Computed values

N$_3$SiYZn [No. 9] | PET-OMat-S (machine-learned potential) | formation energy: -1.1 eV/atom
HfMo$_2$Si$_4$Ti [No. 12] | DFT (r2SCAN) | formation energy: -0.4 eV/atom